First-principles data

Ni4PdAu in F-43m by r2SCAN => shear modulus G 74.9 GPa, E-modulus 199 GPa, Poisson's coefficient ν 0.33, density ρ 12 g/cc, inverse volume compressibility 195 GPa, universal anisotropy index A^U 0.18